Formula, Space group, Case, Functional, Result
MgZnO2, P3m1, +0.8% isotropic strain within the (0001) plane, RPBE, cell volume per atom 12.9 A^3/atom
HfW3S4O4, Cmmm, "biaxially strained by +1.5% in the (001) plane, cell otherwise fixed", GGA-PBE, "DOS within ~0.4 eV of EF 0.406 states/eV per atom; E(ε) − E(0) 8.325 meV/atom; average in-plane normal stress (+ tensile, − compressive) 5.899 GPa"